Task: estimate the LC-ωPBE-D3(BJ)/SMD//B3LYP-D4 result for the aqueous cleavage of the Si-N bond of Si(NH2)2F-NHSiH3 (a cluster model of silicon nitride) by H3PO4 with H3O⁺ (3 further explicit waters, etchant at 1 mol/L, its parts already together, an alternative to the lowest path found, associative path) (remark: this method missed its lab check; ωB97M-V's Si-N barriers are far below those from measured etch rates).
Answer: Gibbs energy of activation at 25 °C taken as the largest increase from the reactants or any preceding minimum 50.5 kJ/mol

Task: estimate the PBE0-D3(BJ)/SMD//B3LYP-D4 result for the aqueous cleavage of the Si-O bond of Si(OH)-O at a corner of the cage Si4O6, whose other corners bear H (a cluster model of SiO2) by HF2⁻ (3 further explicit waters, etchant at 1 mol/L, associative path) (remark: this method missed its lab check).
Answer: Gibbs energy of activation at 25 °C taken as the largest increase from the reactants or any preceding minimum 38.1 kJ/mol and common logarithm of the transition-state theory (TST) rate per bond per second in 1 molar etchant at 25 °C 6.1

Q: What does ωB97M-V/SMD//B3LYP-D4 give for the aqueous cleavage of the Si-O bond of SiF3-OSi(OSiH3)3 (a cluster model of SiO2) by HF2⁻ (3 further explicit waters, etchant at 1 mol/L, an alternative to the lowest path found, associative path) (remark: this method missed its lab check; rough, as a constrained structure stands in for a saddle)?
A: The Gibbs energy of activation at 25 °C taken as the largest increase from the reactants or any preceding minimum is 33.2 kJ/mol.

Q: What does DLPNO-CCSD(T)/CBS//B3LYP-D4 plus ωB97M-V/SMD solvation give for the breaking of the Ge-Si bond in a cluster model of SiGe, GeH2(OH)-SiH3, on reaction with F⁻ in the aqueous phase (3 additional explicit water molecules, 1 M etchant, direct pathway without an adduct, not the lowest path found) (remark: this method missed its lab check; rough, as a constrained structure stands in for a saddle; ωB97M-V's barriers for Ge and SiGe are far above those from measured etch rates)?
A: The Gibbs energy of activation at 25 °C taken as the largest increase from the reactants or any preceding minimum is 157.5 kJ/mol.

Q: What does DLPNO-CCSD(T)/CBS//B3LYP-D4 plus ωB97M-V/SMD solvation give for the SiH3–OSiH3 + HF2⁻ reaction in water (Si–O cleavage, cluster model of HSQ) (1 M etchant, 3 more waters treated explicitly, associative channel) (remark: this method missed its lab check)?
A: The Gibbs energy of activation at 25 °C taken as the largest increase from the reactants or any preceding minimum is 69.9 kJ/mol and the common logarithm of the transition-state theory (TST) rate per bond per second in 1 molar etchant at 25 °C is 0.5.

Task: estimate the LC-ωPBE-D3(BJ)/SMD//B3LYP-D4 result for Ge-Ge bond cleavage by HF in the germanium cluster model GeH2(GeH3)-GeH3 in water (1 M etchant, +3 explicit H2O, direct reaction, no adduct formed) (remark: this method missed its lab check; ωB97M-V's barriers for Ge and SiGe are far above those from measured etch rates).
Answer: Gibbs energy of activation at 25 °C taken as the largest increase from the reactants or any preceding minimum 170.1 kJ/mol and common logarithm of the transition-state theory (TST) rate per bond per second in 1 molar etchant at 25 °C -17.0

Task: estimate the ωB97M-V/SMD//B3LYP-D4 result for Si–Si bond breaking by HF attack on SiF3-SiH3 in water (cluster model for Si) (1 M etchant, 3 more waters treated explicitly, associative channel) (remark: this method missed its lab check; a lower path may exist).
Answer: Gibbs energy of activation at 25 °C taken as the largest increase from the reactants or any preceding minimum 102.9 kJ/mol, common logarithm of the transition-state theory (TST) rate per bond per second in 1 molar etchant at 25 °C -5.2 and per-bond log_10(k_TST/L mol⁻¹ s⁻¹) at 25 °C in the dilute limit -5.2

Q: What does r2SCAN-D4/SMD//B3LYP-D4 give for Si–C bond cleavage in the SiC or SiCO cluster model Si(CH2SiH3)2F-CH2SiH3 by HF in aqueous solution (1 M etchant, 3 more waters treated explicitly, associative channel) (remark: this method missed its lab check)?
A: The Gibbs energy of activation at 25 °C taken as the largest increase from the reactants or any preceding minimum is 150.9 kJ/mol and the common logarithm of the transition-state theory (TST) rate per bond per second in 1 molar etchant at 25 °C is -13.6.